formula & space group & method & bulk modulus [GPa] \\
\hline
Li1 Mn2 Si2 Te6 & P312 & r2SCAN meta-GGA & 41 \\